First-principles data

When Cs6O2BrI (No. 123) is calculated with PBE, the lowest zone-center optical phonon frequency (negative if imaginary) is -62.70 cm-1. When Pt3In7 (Im-3m) is calculated with PW91 (remark: doubtful: it includes the strain energy of another functional's geometry), the heat of formation is -0.4 eV/atom. When HgZnS2 (P3m1) (-3.6% biaxial strain in the (0001) plane, other dimensions held) is calculated with HSE06@PBE, the calculated lowest direct band-gap energy E_dir is 1.536 eV. When Cu3Au-type ScIr3 is calculated with PBE, the volumetric mass density is 16.81 g/cm3, the nearest-neighbor distance averaged over all atoms is 2.789 Å, the unit-cell edge length a is 3.945 Å and the mean Sc-site bond distance (CN = 12) is 2.789 Å. When B2NP (No. 35) (at p = 2 GPa) is calculated with r2SCAN+D3(BJ), the volume per atom is 12 Å3/atom. When cubic PbHfO3 (Pm-3m) is calculated with LDA, the Hill shear modulus is 94.67 GPa, the VRH-averaged elastic modulus E is 243.5 GPa, the elastic modulus C11 is 376.3 GPa, the elastic modulus C12 is 96.09 GPa and the elastic modulus C44 is 72.47 GPa. We ran r2SCAN on LaMnF6 (No. 132) and found that its calculated band gap on the k-point mesh, which may exceed the true gap (0 if below 0.1 eV) is 1.21 eV. When fluorite-type CoSi2 (Fm-3m) (-1.5% uniaxial strain along [110]) is calculated with GFN1-xTB (tight binding), the lowest zone-center optical phonon frequency (negative if imaginary) is 300.8 cm-1. We ran PBE on In3GaP4 (No. 8) (biaxial ε_∥ = -0.75%, (001) plane) and found that its unit-cell edge length a is 15.20 Å, its cell parameter along the b axis is 4.093 Å, its c-axis lattice parameter is 7.164 Å, its volumetric mass density is 4.511 g/cm3, its nearest-neighbor distance averaged over all atoms is 2.478 Å and its shortest P nearest-neighbour distance is 2.411 Å. When wurtzite indium nitride (No. 186) is calculated with PBEsol, the lowest zone-center optical phonon frequency (negative if imaginary) is 83.58 cm-1. We ran PBEsol on Ti9Nb (No. 187) (under uniaxial strain of +3% in the [0001] direction) and found that its mean density of states in a window of roughly ±0.2 eV centred on E_F is 1.254 states/eV per atom, its elastic strain energy is 6.454 meV/atom and its applied uniaxial stress (σ > 0 for tension) is 4.604 GPa. We ran MACE-MPA-0 (machine-learned potential) on Ag3CuI4 (No. 215) and found that its volume per atom is 34 Å3/atom.